Simulation summary

1. CdI2-type HfSe2, -0.5% biaxial strain in the (0001) plane: r2SCAN+rVV10 V/N 25 A^3/atom
2. InAlN2 in R-3m, +0.5% biaxial strain in the (0001) plane: WC V/N 11 A^3/atom